When wurtzite zinc telluride (P63mc, #186) (-3.6% (0001) biaxial strain) is calculated with DFT (PBEsol) (remark: doubtful), the lattice thermal conductivity along the c axis at 300 K is 16.05 W/(m K). When unstrained ZnTe (F-43m) is measured, the thermal conductivity is 0.18 W/(cm K) (300 K, lattice part).